Calculated properties

## orthorhombic Mn2YPN (Cmcm), substitutional La on the Y site (LaY), substitution level 1/6
DFT-PBEsol results
remark: doubtful
DOS within ~0.4 eV of E$_F$: 0.763 states/eV per atom